First-principles data

SnSiCo$_{6}$Ge$_{4}$ [P6/mmm, No. 191] by MS-PBEl (remark: doubtful: it includes the strain energy of another functional's geometry) => SnCo$_{3}$Ge$_{2}$–SiCo$_{3}$Ge$_{2}$ mixing energy (P6/mmm endmembers as reference) 23.30 meV atom⁻¹